Simulation summary

Task: estimate the r2SCAN result for Ho3Ni6Ga2 (space group Im-3m) (remark: 4f moments left out).
Answer: magnetization M 0.00 μB/atom

Q: What does r2SCAN give for L12 TiIr₃?
A: The B0 is 320 GPa.